## hexagonal Cu3Mo [P63/mmc]
r2SCAN meta-GGA results
mass density: 9.398 g/cm³
average distance from each atom to its closest neighbor: 2.562 Å
lattice parameter along the a axis: 5.323 Å
unit-cell edge length c: 4.128 Å
mean bond length between the Cu site and its 12 nearest neighbours: 2.614 Å

## monoclinic Pb2H2Cl4 [P21/c]
r2SCAN+rVV10 results
mass density: 4.480 g/cm³
average distance from each atom to its closest neighbor: 1.976 Å
lattice parameter along the a axis: 8.974 Å
lattice parameter b: 5.713 Å
unit-cell edge length c: 9.267 Å
conventional unit-cell parameter β: 119.4 °

## monoclinic sodium hydroselenide (NaHSe) [P21/m]
DFT (PBEsol) results
mass density: 3.033 g/cm³
average distance from each atom to its closest neighbor: 1.879 Å
unit-cell edge length c: 6.089 Å
mean bond length between the Na site and its 10 nearest neighbours: 2.976 Å

## trigonal Ga3PAsSb [P3m1], P3m1 order with 17% unlike pairs
r2SCAN meta-GGA results
mass density: 5.066 g/cm³
average distance from each atom to its closest neighbor: 2.445 Å
lattice parameter along the a axis: 4.070 Å
unit-cell edge length c: 39.92 Å

## tetragonal Co4EuP3 [P4/mmm]
DFT (PBEsol) results
mass density: 7.553 g/cm³
average distance from each atom to its closest neighbor: 2.277 Å
lattice parameter along the a axis: 3.643 Å
unit-cell edge length c: 7.963 Å
mean bond length between the Co site and its 9 nearest neighbours: 2.406 Å

## rhombohedral Cd5STe4 [R-3m]
r2SCAN meta-GGA results
mass density: 6.900 g/cm³
average distance from each atom to its closest neighbor: 2.964 Å
lattice parameter along the a axis: 4.210 Å
unit-cell edge length c: 51.95 Å
mean bond length between the Cd site and its 6 nearest neighbours: 2.987 Å

## monoclinic HgCu2GeSeTe3 [Cm]
DFT (PBEsol) results
mass density: 6.710 g/cm³
average distance from each atom to its closest neighbor: 2.494 Å
lattice parameter along the a axis: 8.549 Å
lattice parameter b: 8.554 Å
unit-cell edge length c: 7.200 Å
conventional unit-cell parameter β: 125.9 °

## orthorhombic BiIn3O7 [Cmcm]
r2SCAN meta-GGA results
mass density: 7.829 g/cm³
average distance from each atom to its closest neighbor: 2.132 Å
lattice parameter along the a axis: 7.307 Å
lattice parameter b: 10.38 Å
unit-cell edge length c: 7.447 Å
first-shell ⟨d⟩ at the In site: 2.313 Å